{"formula": "rutile SnO2", "sg": "P42/mnm", "case": "-3% uniaxial strain along [001]", "xc": "DFT (PBEsol)", "strain energy per atom [meV atom⁻¹]": 11.12, "uniaxial stress (+ tensile, − compressive) [GPa]": -9.701}